electron-impact ion-pair formation from gas-phase SiF4 giving SiF3⁺ and F⁻ by ωB97M-V//ωB97X-D3(BJ) (remark: not checked against measurements) => E_th (thermochemical, 0 K) 12.69 eV